Simulation summary

Within DFT-HSE06, zirconium replacing aluminum next to germanium replacing aluminum in α-aluminum oxide (charge +1, spin 1/2, about C3 symmetry, nucleus: Al with 6 O at 1.82 to 2.03 Å, 3.76 Å from the atom with the most spin, mean of 3 alike) (remark: this charge is never the stable one) is found to have a ²⁷Al nuclear quadrupole coupling constant (NQCC) of 3.77 MHz, an asymmetry parameter η of 0.88, a Voronoi spin population of the atom of 0.003 electrons, an atomic s spin population ρs (PAW sphere) of 0.001 electrons, a p contribution to the site's PAW-sphere spin magnetisation of 0.001 electrons and a Nd↑ − Nd↓ in the atom's PAW sphere of 0.001 electrons.
The nitrogen self-interstitial next to germanium replacing aluminum in aluminum nitride (charge +1, spin 1/2, about Cs symmetry, nucleus: Al with 5 N at 1.91 to 2.22 Å, 3.22 Å from the atom with the most spin) was studied in DD-PBE0 on HSE06 geometries, where its ²⁷Al nuclear quadrupole coupling constant (NQCC) equals -5.17 MHz and its Voronoi spin population of the atom equals -0.003 electrons.